Computed values

Crystal; Symmetry; System; Method; Remark; Ballistic conductance per unit width at E − E_F = -0.2 eV [G₀/nm]; Ballistic conductance per unit width at E − E_F = -0.1 eV [G₀/nm]; Ballistic conductance per unit width at E − E_F = +0.1 eV [G₀/nm]; Ballistic conductance per unit width at E − E_F = +0.2 eV [G₀/nm]
MoP; P-6m2; free-standing 1.13 nm thick (11-20) film, 7 atomic layers, with 5.6 H atoms/nm² adsorbed in an ordered layer on the top face, 300 K, current along [0001]; PBEsol on rescaled r2SCAN geometries; "not checked against measurements; functionals differ widely on its moments"; 6.54; 6.61; 8.05; 6.65
PdSi; Pnma; free-standing 1.21 nm thick (010) film, 7 atomic layers, 300 K, current along [100]; PBEsol + non-self-consistent spin-orbit coupling on rescaled r2SCAN geometries; not checked against measurements; 6.91; 8.12; 7.90; 7.91
osmium silicide (OsSi); Pm-3m, No. 221; freestanding 3.09 nm (100) film, 21 atomic layers, both faces Si-terminated, 300 K, current along [011]; DFT (r2SCAN); "not checked against measurements; magnetic here, unlike the bulk, perhaps spuriously; functionals differ widely on its moments; another spin state competes"; 18.5; 18.2; 16.4; 16.3
Ni; Fm-3m, No. 225; freestanding 0.4 nm (111) film, 2 atomic layers, 300 K, current along [1-21]; DFT (PBEsol); not checked against measurements; 9.06; 8.93; 9.31; 9.52